Au2AsPO8 [P-4] | vdW-DF3-opt2 | B0 60 GPa
ordered Zr0.6Ti0.4N [No. 71] | PET-MAD-S 1.6 (machine-learned potential) | B0 225 GPa
Fe4PdNi5 [No. 47] | SevenNet-l3i5 (machine-learned potential) | B0 217 GPa
Co4NiIn5 [No. 123] | GGA-PBEsol | B0 146 GPa
Ba2Sb2O7 [No. 63] | MACE-MPA-0 (machine-learned potential) | B0 103 GPa
Pd3Ga [No. 194] | PET-MAD-S 1.6 (machine-learned potential) | B0 152 GPa
MgHf3ZrN5 [Cm] | MACE-MPA-0 (machine-learned potential) | B0 232 GPa
TiNi4 [No. 87] | HSE | B0 204 GPa
Zr2WVC4 [R3m] | PET-OMAD-S (machine-learned potential) | B0 270 GPa
RbBr [R3m] | r²SCAN | B0 14 GPa [expt.: RbBr (Fm-3m): bulk modulus = 13 GPa (polycrystal, 298 K)]
MgAg3In3 [No. 148] | PET-OMAD-S (machine-learned potential) | B0 61 GPa
Zr2PtNi2 [No. 127] | GGA-PBEsol | B0 183 GPa
BaPdP [I41md] | GGA-PBEsol | B0 77 GPa
CaMg2InO [No. 123] | r²SCAN | B0 65 GPa
Sc6PtSe2 [No. 189] | SevenNet-0 (machine-learned potential) | B0 94 GPa
W2Sn2TeS7 [No. 1] | rVV10 | B0 31 GPa
TaCo6Al5 [Cmmm] | GGA-PBEsol | B0 198 GPa
SrCaCd2P3 [Cm] | PET-OMAD-S (machine-learned potential) | B0 56 GPa
HfPdIn [No. 189] | PET-OMAD-S (machine-learned potential) | B0 132 GPa
NaLi2TeF [No. 123] | DFT-LDA | B0 44 GPa
NbW3C4 [Fmm2] | GGA-PBEsol | B0 374 GPa
MoPt3Ni3 [No. 176] | GGA-PBEsol | B0 266 GPa
Ru2Co3Ni5 [No. 156] | PET-OMat-S (machine-learned potential) | B0 213 GPa
Fe5Pt4Pd [No. 123] | r²SCAN | B0 206 GPa
V5RuFe4 [No. 123] | GGA-PBEsol | B0 239 GPa
Zn7S3TeSe3 [No. 8] | MACE-MPA-0 (machine-learned potential) | B0 56 GPa
MgAlInSnO6 [No. 146] | r²SCAN | B0 188 GPa
Mn2Ni4Zn3 [No. 12] | MACE-MPA-0 (machine-learned potential) | B0 143 GPa
Ti2CuAl3 [No. 156] | EAM (force field) | B0 77 GPa
Ti2PdSiGe [No. 26] | PET-OMAD-S (machine-learned potential) | B0 144 GPa
Y5HfP6 [No. 12] | GGA-PBEsol | B0 101 GPa
TiTa2W8 [No. 12] | EAM (force field) | B0 254 GPa